Relaxed structures from a DFT study of interstitial Ni at the 30° Shockley partial in Ge (Fd-3m)

They can include metastable forms and reference structures, such as a clean host or a free molecule. Learned potentials proposed many of the starting structures, and made any amorphous part.

The defect in the perfect supercell (Ge576Ni, charge -2), relaxed in r2SCAN:
577
Lattice="20.8635 -19.6703 0 20.8635 19.6703 0 0 0 16.0607" pbc="T T T"
Ge 20.867 -19.663 0
Ge 20.867 -17.206 -0.001
Ge 23.184 -16.389 0
Ge 16.228 -13.931 -0.001
Ge 23.184 -13.932 -0.001
Ge 18.546 -13.112 0
Ge 25.501 -13.113 0
Ge 11.592 -10.654 -0.001
Ge 13.909 -9.835 0
Ge 20.864 -9.835 -0.001
Ge 27.819 -9.835 0
Ge 13.91 -7.377 -0.002
Ge 9.273 -6.557 0
Ge 16.227 -6.558 -0.001
Ge 23.182 -6.558 -0.001
Ge 30.136 -6.559 0
Ge 9.273 -4.1 -0.002
Ge 30.137 -4.099 -0.002
Ge 37.099 -4.077 0.013
Ge 4.635 -3.28 0
Ge 11.591 -3.281 -0.001
Ge 18.546 -3.281 -0.001
Ge 25.5 -3.279 0
Ge 32.447 -3.259 0.001
Ge 4.636 -0.822 -0.001
Ge 32.452 -0.805 0.001
Ge 39.413 -0.806 0
Ge 6.953 -0.003 0
Ge 13.909 -0.005 -0.001
Ge 20.865 -0.004 0
Ge 27.818 0.001 0
Ge 34.773 0.004 -0.001
Ge 6.954 2.454 -0.001
Ge 20.866 2.453 -0.001
Ge 27.819 2.459 -0.001
Ge 34.774 2.461 -0.001
Ge 9.27 3.272 0
Ge 23.182 3.277 -0.001
Ge 30.135 3.282 0.001
Ge 37.09 3.282 0
Ge 9.27 5.728 -0.001
Ge 30.136 5.739 -0.001
Ge 11.588 6.54 0.001
Ge 18.549 6.54 0.002
Ge 25.499 6.556 0
Ge 32.454 6.558 0
Ge 11.588 8.994 0.005
Ge 18.553 8.994 -0.001
Ge 25.501 9.014 -0.001
Ge 13.902 9.812 0.012
Ge 27.817 9.836 0
Ge 13.887 12.264 0.042
Ge 27.819 12.293 -0.002
Ge 16.251 13.142 0.042
Ge 23.182 13.111 -0.001
Ge 23.181 15.57 -0.001
Ge 18.55 16.411 0.006
Ge 19.706 -16.388 2.008
Ge 19.706 -13.931 2.006
Ge 26.66 -13.935 2.006
Ge 15.068 -13.112 2.008
Ge 22.023 -13.112 2.007
Ge 15.069 -10.654 2.006
Ge 22.024 -10.655 2.006
Ge 28.978 -10.656 2.006
Ge 10.431 -9.834 2.007
Ge 17.387 -9.835 2.007
Ge 24.342 -9.835 2.007
Ge 10.433 -7.377 2.006
Ge 17.388 -7.378 2.006
Ge 24.342 -7.378 2.006
Ge 31.296 -7.376 2.005
Ge 12.75 -6.557 2.007
Ge 19.705 -6.558 2.007
Ge 26.658 -6.557 2.007
Ge 33.605 -6.526 2.016
Ge 5.796 -4.1 2.006
Ge 12.751 -4.1 2.006
Ge 19.707 -4.101 2.005
Ge 26.66 -4.099 2.006
Ge 33.616 -4.072 2.003
Ge 8.113 -3.28 2.007
Ge 15.069 -3.281 2.007
Ge 22.024 -3.281 2.007
Ge 28.977 -3.279 2.008
Ge 35.935 -3.259 2.015
Ge 1.16 -0.82 2.006
Ge 8.114 -0.823 2.006
Ge 15.07 -0.824 2.006
Ge 22.025 -0.824 2.006
Ge 28.978 -0.82 2.006
Ge 35.932 -0.805 2.011
Ge 3.477 0 2.007
Ge 10.431 -0.004 2.007
Ge 17.387 -0.003 2.007
Ge 24.341 -0.001 2.007
Ge 31.293 0.008 2.01
Ge 38.251 0.009 2.009
Ge 3.478 2.458 2.006
Ge 10.432 2.453 2.006
Ge 17.388 2.454 2.006
Ge 24.342 2.457 2.006
Ge 31.294 2.465 2.008
Ge 38.251 2.465 2.008
Ge 5.795 3.277 2.007
Ge 12.75 3.27 2.008
Ge 19.707 3.271 2.009
Ge 26.659 3.279 2.007
Ge 33.613 3.281 2.008
Ge 12.75 5.726 2.008
Ge 19.708 5.727 2.009
Ge 26.66 5.736 2.006
Ge 33.614 5.739 2.006
Ge 15.07 6.54 2.011
Ge 8.114 6.556 2.007
Ge 22.023 6.556 2.007
Ge 28.976 6.559 2.007
Ge 15.066 8.994 2.013
Ge 22.023 9.015 2.005
Ge 28.977 9.016 2.006
Ge 10.433 9.834 2.008
Ge 17.384 9.809 2.004
Ge 24.341 9.835 2.008
Ge 17.395 12.263 2.018
Ge 24.342 12.292 2.006
Ge 19.704 13.111 2.006
Ge 26.659 13.113 2.007
Ge 19.705 15.571 2.007
Ge 22.023 16.391 2.008
Ge 20.864 -17.211 4.014
Ge 23.182 -16.392 4.015
Ge 16.228 -13.93 4.015
Ge 23.183 -13.934 4.014
Ge 18.546 -13.112 4.015
Ge 25.5 -13.114 4.015
Ge 11.592 -10.654 4.014
Ge 18.547 -10.655 4.014
Ge 25.501 -10.656 4.013
Ge 13.909 -9.834 4.015
Ge 20.864 -9.835 4.015
Ge 27.818 -9.836 4.015
Ge 13.91 -7.377 4.013
Ge 20.864 -7.378 4.013
Ge 27.818 -7.378 4.014
Ge 9.273 -6.557 4.015
Ge 16.228 -6.558 4.014
Ge 23.182 -6.558 4.015
Ge 30.135 -6.558 4.016
Ge 9.273 -4.1 4.014
Ge 16.229 -4.101 4.013
Ge 23.184 -4.101 4.013
Ge 30.137 -4.099 4.014
Ge 37.092 -4.099 4.014
Ge 4.636 -3.279 4.015
Ge 11.591 -3.28 4.015
Ge 18.546 -3.281 4.014
Ge 25.5 -3.279 4.015
Ge 32.453 -3.272 4.018
Ge 4.637 -0.821 4.014
Ge 11.592 -0.823 4.014
Ge 18.548 -0.824 4.013
Ge 25.501 -0.821 4.013
Ge 32.454 -0.814 4.016
Ge 39.409 -0.818 4.014
Ge 0 0.001 4.015
Ge 6.954 -0.001 4.015
Ge 13.91 -0.004 4.015
Ge 20.865 -0.005 4.015
Ge 27.818 0 4.015
Ge 34.77 0.008 4.019
Ge 6.955 2.457 4.014
Ge 13.911 2.453 4.014
Ge 20.867 2.452 4.014
Ge 27.819 2.459 4.014
Ge 34.772 2.465 4.017
Ge 9.273 3.276 4.015
Ge 16.229 3.271 4.017
Ge 23.182 3.277 4.014
Ge 30.134 3.284 4.016
Ge 37.09 3.283 4.016
Ge 9.274 5.734 4.013
Ge 16.23 5.727 4.017
Ge 23.183 5.736 4.013
Ge 30.136 5.741 4.014
Ge 18.547 6.549 4.016
Ge 11.591 6.554 4.015
Ge 25.5 6.557 4.015
Ge 32.454 6.56 4.015
Ge 11.592 9.012 4.014
Ge 18.548 9.008 4.016
Ge 25.501 9.014 4.014
Ge 13.908 9.835 4.014
Ge 20.863 9.835 4.014
Ge 27.817 9.836 4.015
Ge 13.909 12.295 4.01
Ge 20.866 12.293 4.013
Ge 27.819 12.294 4.014
Ge 16.227 13.111 4.014
Ge 23.183 13.113 4.015
Ge 23.183 15.571 4.014
Ge 18.545 16.393 4.016
Ge 19.704 -16.391 6.023
Ge 19.705 -13.933 6.021
Ge 26.66 -13.935 6.021
Ge 15.067 -13.11 6.023
Ge 22.023 -13.114 6.022
Ge 15.069 -10.653 6.021
Ge 22.024 -10.656 6.021
Ge 28.978 -10.657 6.021
Ge 10.431 -9.834 6.023
Ge 17.387 -9.835 6.022
Ge 24.341 -9.836 6.022
Ge 10.433 -7.377 6.021
Ge 17.387 -7.377 6.021
Ge 24.341 -7.378 6.021
Ge 31.295 -7.378 6.022
Ge 12.75 -6.558 6.022
Ge 19.704 -6.558 6.022
Ge 26.658 -6.557 6.022
Ge 33.612 -6.559 6.022
Ge 5.796 -4.099 6.021
Ge 12.751 -4.101 6.021
Ge 19.706 -4.101 6.021
Ge 26.66 -4.099 6.021
Ge 33.615 -4.1 6.021
Ge 8.114 -3.279 6.022
Ge 15.069 -3.282 6.022
Ge 22.024 -3.281 6.022
Ge 28.978 -3.278 6.023
Ge 35.932 -3.279 6.023
Ge 1.16 -0.82 6.021
Ge 8.115 -0.821 6.021
Ge 15.07 -0.825 6.021
Ge 22.025 -0.824 6.021
Ge 28.978 -0.82 6.021
Ge 35.932 -0.819 6.022
Ge 3.477 0 6.022
Ge 10.432 -0.002 6.022
Ge 17.388 -0.007 6.022
Ge 24.341 -0.001 6.022
Ge 31.293 0.006 6.023
Ge 38.249 0.002 6.023
Ge 17.39 2.45 6.021
Ge 3.478 2.458 6.021
Ge 10.433 2.456 6.021
Ge 24.342 2.457 6.021
Ge 31.295 2.464 6.021
Ge 38.25 2.46 6.021
Ge 5.796 3.278 6.022
Ge 12.751 3.275 6.022
Ge 19.706 3.272 6.022
Ge 26.659 3.278 6.023
Ge 33.611 3.286 6.023
Ge 12.752 5.734 6.021
Ge 19.708 5.73 6.021
Ge 26.66 5.736 6.021
Ge 33.613 5.742 6.022
Ge 8.114 6.555 6.022
Ge 15.068 6.555 6.022
Ge 22.023 6.555 6.022
Ge 28.976 6.56 6.023
Ge 15.068 9.015 6.021
Ge 22.023 9.014 6.021
Ge 28.977 9.017 6.021
Ge 10.432 9.834 6.023
Ge 17.386 9.835 6.022
Ge 24.341 9.835 6.023
Ge 17.389 12.294 6.021
Ge 24.343 12.293 6.021
Ge 19.706 13.114 6.021
Ge 26.66 13.114 6.022
Ge 19.706 15.572 6.021
Ge 22.023 16.392 6.022
Ge 20.865 -17.211 8.029
Ge 23.182 -16.392 8.03
Ge 16.228 -13.931 8.028
Ge 23.183 -13.934 8.029
Ge 18.546 -13.112 8.03
Ge 25.5 -13.114 8.03
Ge 11.591 -10.653 8.03
Ge 18.547 -10.655 8.029
Ge 25.501 -10.656 8.028
Ge 13.909 -9.834 8.03
Ge 20.864 -9.835 8.03
Ge 27.818 -9.836 8.03
Ge 13.91 -7.377 8.029
Ge 20.865 -7.378 8.028
Ge 27.818 -7.378 8.028
Ge 9.273 -6.557 8.03
Ge 16.227 -6.558 8.03
Ge 23.182 -6.558 8.03
Ge 30.135 -6.558 8.031
Ge 9.273 -4.1 8.029
Ge 16.229 -4.101 8.029
Ge 23.184 -4.101 8.029
Ge 30.137 -4.1 8.029
Ge 37.093 -4.1 8.03
Ge 4.636 -3.278 8.03
Ge 11.591 -3.28 8.03
Ge 18.546 -3.281 8.03
Ge 25.5 -3.279 8.03
Ge 32.453 -3.273 8.027
Ge 4.637 -0.821 8.029
Ge 11.592 -0.823 8.028
Ge 18.548 -0.824 8.029
Ge 25.501 -0.821 8.028
Ge 32.454 -0.814 8.027
Ge 39.41 -0.818 8.029
Ge 0 0.001 8.03
Ge 6.955 -0.001 8.03
Ge 13.91 -0.004 8.029
Ge 20.865 -0.005 8.029
Ge 27.818 0 8.03
Ge 34.771 0.008 8.027
Ge 6.956 2.457 8.028
Ge 13.911 2.452 8.027
Ge 20.867 2.452 8.027
Ge 27.819 2.459 8.029
Ge 34.772 2.464 8.027
Ge 9.273 3.276 8.03
Ge 16.229 3.271 8.027
Ge 23.182 3.277 8.03
Ge 30.134 3.284 8.029
Ge 37.09 3.282 8.029
Ge 9.274 5.734 8.028
Ge 16.23 5.727 8.024
Ge 23.183 5.735 8.029
Ge 30.136 5.74 8.029
Ge 18.547 6.55 8.028
Ge 11.592 6.554 8.03
Ge 25.5 6.556 8.03
Ge 32.453 6.56 8.031
Ge 11.592 9.012 8.028
Ge 18.548 9.008 8.025
Ge 25.501 9.014 8.029
Ge 13.909 9.835 8.03
Ge 20.864 9.835 8.03
Ge 27.818 9.836 8.03
Ge 13.91 12.294 8.029
Ge 20.866 12.293 8.027
Ge 27.819 12.294 8.029
Ge 16.227 13.11 8.032
Ge 23.183 13.113 8.03
Ge 23.183 15.571 8.029
Ge 18.546 16.393 8.03
Ge 19.706 -16.388 10.037
Ge 19.706 -13.931 10.036
Ge 26.66 -13.935 10.036
Ge 15.068 -13.112 10.038
Ge 22.023 -13.112 10.037
Ge 15.069 -10.655 10.037
Ge 22.024 -10.655 10.036
Ge 28.979 -10.656 10.036
Ge 10.431 -9.834 10.038
Ge 17.387 -9.835 10.038
Ge 24.342 -9.835 10.037
Ge 10.433 -7.377 10.037
Ge 17.387 -7.378 10.036
Ge 24.342 -7.378 10.036
Ge 31.298 -7.376 10.038
Ge 12.75 -6.557 10.038
Ge 19.705 -6.558 10.037
Ge 26.659 -6.557 10.037
Ge 33.608 -6.527 10.026
Ge 5.796 -4.1 10.037
Ge 12.751 -4.1 10.036
Ge 19.706 -4.101 10.036
Ge 26.66 -4.099 10.036
Ge 33.616 -4.074 10.039
Ge 8.113 -3.28 10.037
Ge 15.068 -3.281 10.037
Ge 22.024 -3.281 10.037
Ge 28.977 -3.279 10.038
Ge 35.935 -3.26 10.031
Ge 1.16 -0.82 10.036
Ge 8.114 -0.823 10.036
Ge 15.07 -0.824 10.036
Ge 22.025 -0.824 10.036
Ge 28.979 -0.82 10.037
Ge 35.932 -0.806 10.033
Ge 3.477 0 10.037
Ge 10.431 -0.004 10.037
Ge 17.387 -0.004 10.037
Ge 24.341 -0.001 10.037
Ge 31.293 0.008 10.034
Ge 38.251 0.008 10.036
Ge 3.478 2.458 10.036
Ge 10.432 2.453 10.036
Ge 17.388 2.454 10.036
Ge 24.342 2.457 10.036
Ge 31.294 2.464 10.035
Ge 38.251 2.464 10.035
Ge 5.796 3.277 10.037
Ge 12.75 3.27 10.036
Ge 19.706 3.271 10.035
Ge 26.659 3.279 10.038
Ge 33.613 3.281 10.038
Ge 12.75 5.726 10.034
Ge 19.708 5.727 10.033
Ge 26.66 5.736 10.037
Ge 33.614 5.738 10.037
Ge 15.07 6.54 10.033
Ge 8.114 6.556 10.037
Ge 22.023 6.556 10.037
Ge 28.976 6.559 10.038
Ge 15.066 8.994 10.029
Ge 22.024 9.014 10.036
Ge 28.977 9.016 10.037
Ge 10.433 9.835 10.037
Ge 17.385 9.808 10.041
Ge 24.341 9.835 10.037
Ge 17.395 12.262 10.026
Ge 24.342 12.293 10.037
Ge 19.705 13.111 10.037
Ge 26.659 13.113 10.038
Ge 19.705 15.571 10.036
Ge 22.023 16.391 10.037
Ge 20.867 -17.207 12.044
Ge 23.184 -16.389 12.045
Ge 16.228 -13.931 12.044
Ge 23.184 -13.932 12.044
Ge 18.546 -13.112 12.045
Ge 25.501 -13.113 12.045
Ge 11.591 -10.655 12.044
Ge 18.547 -10.655 12.044
Ge 25.502 -10.655 12.044
Ge 13.909 -9.835 12.045
Ge 20.864 -9.835 12.045
Ge 27.82 -9.835 12.045
Ge 13.91 -7.378 12.044
Ge 20.865 -7.378 12.044
Ge 27.819 -7.376 12.044
Ge 9.273 -6.557 12.045
Ge 16.227 -6.558 12.045
Ge 23.182 -6.558 12.045
Ge 30.138 -6.559 12.047
Ge 9.273 -4.1 12.044
Ge 16.229 -4.101 12.044
Ge 23.184 -4.1 12.044
Ge 30.137 -4.099 12.045
Ge 37.098 -4.077 12.033
Ge 4.635 -3.279 12.045
Ge 11.591 -3.281 12.045
Ge 18.546 -3.281 12.045
Ge 25.5 -3.279 12.045
Ge 32.447 -3.259 12.044
Ge 4.636 -0.822 12.044
Ge 11.591 -0.823 12.044
Ge 18.547 -0.824 12.043
Ge 25.501 -0.821 12.044
Ge 32.452 -0.806 12.041
Ge 39.413 -0.806 12.043
Ge 0.004 0.007 12.045
Ge 6.954 -0.003 12.045
Ge 13.909 -0.005 12.045
Ge 20.865 -0.004 12.045
Ge 27.818 0.001 12.045
Ge 34.773 0.004 12.047
Ge 6.954 2.454 12.044
Ge 13.91 2.452 12.043
Ge 20.866 2.453 12.043
Ge 27.819 2.459 12.044
Ge 34.774 2.461 12.045
Ge 9.27 3.272 12.044
Ge 16.227 3.273 12.045
Ge 23.182 3.277 12.045
Ge 30.135 3.282 12.045
Ge 37.091 3.282 12.045
Ge 9.27 5.728 12.043
Ge 16.228 5.73 12.045
Ge 23.183 5.735 12.043
Ge 30.136 5.739 12.044
Ge 11.588 6.54 12.044
Ge 18.549 6.539 12.042
Ge 25.499 6.556 12.045
Ge 32.454 6.558 12.046
Ge 11.588 8.994 12.038
Ge 18.555 8.993 12.043
Ge 25.5 9.014 12.044
Ge 13.903 9.812 12.033
Ge 20.864 9.834 12.045
Ge 27.817 9.836 12.045
Ge 13.887 12.264 12.004
Ge 20.863 12.294 12.044
Ge 27.819 12.293 12.044
Ge 16.25 13.142 12.004
Ge 23.182 13.112 12.046
Ge 23.182 15.57 12.044
Ge 18.549 16.41 12.039
Ge 19.705 -16.39 14.053
Ge 19.706 -13.932 14.052
Ge 26.659 -13.936 14.051
Ge 15.068 -13.112 14.053
Ge 22.023 -13.113 14.053
Ge 15.069 -10.655 14.052
Ge 22.024 -10.655 14.051
Ge 28.976 -10.661 14.051
Ge 10.431 -9.835 14.053
Ge 17.387 -9.835 14.053
Ge 24.342 -9.835 14.053
Ge 10.433 -7.378 14.052
Ge 17.388 -7.378 14.051
Ge 24.342 -7.378 14.051
Ge 31.285 -7.407 14.053
Ge 12.75 -6.558 14.053
Ge 19.705 -6.558 14.053
Ge 26.658 -6.557 14.052
Ge 33.568 -6.527 14.051
Ge 5.796 -4.099 14.052
Ge 12.751 -4.101 14.051
Ge 19.706 -4.1 14.051
Ge 26.66 -4.099 14.051
Ge 33.6 -4.076 14.052
Ge 8.113 -3.28 14.053
Ge 15.068 -3.282 14.053
Ge 22.024 -3.28 14.053
Ge 28.977 -3.277 14.053
Ge 35.931 -3.291 14.055
Ge 1.162 -0.816 14.052
Ge 8.114 -0.822 14.051
Ge 15.069 -0.824 14.051
Ge 22.025 -0.823 14.051
Ge 28.978 -0.819 14.052
Ge 35.932 -0.827 14.052
Ge 3.478 0.002 14.053
Ge 10.432 -0.003 14.053
Ge 17.387 -0.005 14.052
Ge 24.341 -0.001 14.053
Ge 31.293 0.009 14.053
Ge 38.248 0.004 14.053
Ge 3.478 2.459 14.052
Ge 10.432 2.454 14.051
Ge 17.388 2.452 14.051
Ge 24.342 2.457 14.051
Ge 31.294 2.465 14.052
Ge 38.25 2.461 14.052
Ge 5.795 3.277 14.053
Ge 12.751 3.273 14.052
Ge 19.706 3.27 14.053
Ge 26.659 3.279 14.053
Ge 33.613 3.282 14.054
Ge 12.753 5.73 14.051
Ge 19.708 5.726 14.052
Ge 26.66 5.736 14.052
Ge 33.614 5.739 14.052
Ge 8.113 6.551 14.053
Ge 15.068 6.561 14.052
Ge 22.023 6.554 14.052
Ge 28.976 6.558 14.053
Ge 15.07 9.025 14.052
Ge 22.024 9.013 14.051
Ge 28.977 9.016 14.052
Ge 10.437 9.809 14.053
Ge 17.401 9.811 14.052
Ge 24.341 9.834 14.053
Ge 17.432 12.262 14.051
Ge 24.343 12.292 14.052
Ni 15.069 12.707 14.059
Ge 19.715 13.144 14.051
Ge 26.659 13.113 14.053
Ge 19.701 15.597 14.051
Ge 22.025 16.397 14.053
Ge 18.547 -10.655 16.059
Ge 25.502 -10.655 16.059
Ge 20.865 -7.378 16.059
Ge 27.818 -7.376 16.059
Ge 16.229 -4.101 16.059
Ge 23.184 -4.1 16.059
Ge 11.591 -0.823 16.059
Ge 18.547 -0.823 16.059
Ge 25.502 -0.821 16.059
Ge 13.91 2.452 16.059
Ge 16.227 3.273 16.059
Ge 16.228 5.73 16.057
Ge 23.183 5.735 16.059
Ge 20.863 9.835 16.059
Ge 20.862 12.295 16.056
